Simulation summary

Calculations on AgAsBa in No. 194 (-1.5% uniaxial strain along [0001]) with TPSS yield a calculated band gap Eg of 0.00 eV.